DFT results

Task: estimate the HSE06 ΔSCF on r2SCAN geometries result for a Ga atom (neighbours O at 1.84, 1.89, 2.03 and 2.09 Å; H at 1.62 Å; nearest metal Zn at 2.80 Å; 1.62 Å from the defect) at interstitial H (charge -1; as H on metal; nearest metals Ga at 1.6 Å, Zn at 2.0 Å, Ga at 2.6 Å, Zn at 3.1 Å and In at 3.2 Å) in amorphous InGaZnO4 with a low mass density of 5.53 g cm⁻³ (remark: not checked against measurements; a learned potential made the glass; usually not the lowest form at this charge; without the cell's charged background, about 0.2 eV higher per unit of positive charge).
Answer: core-level Ga 2p binding-energy shift (relative to its element's mean in the defect-free film) -0.33 eV

Task: estimate the r2SCAN ΔSCF result for S at the O position adjacent to F at the O position in β-gallium(III) oxide (charge +1, on the O site with 3 Ga at 1.84 to 1.94 Å, atom: Ga with 3 O at 1.81 to 1.83 Å and 1 F at 1.95 Å, 1.9 Å from the defect) (remark: such values missed their lab check, which had only other elements).
Answer: core-level Ga 2p binding-energy shift (relative to the same site in the perfect crystal) 0.95 eV, core-level Ga 2p binding-energy shift (relative to the mean over Ga's sites in the perfect crystal) 0.99 eV, initial-state part of the Ga 2p shift (relative to the same site in the perfect crystal) 0.93 eV and final-state (screening) part of the Ga 2p shift (relative to the same site in the perfect crystal) 0.02 eV